{"formula": "Ta2Nb3V2B4C4", "sg": "Immm", "xc": "DFT (r2SCAN)", "E_form [eV per atom]": -0.79}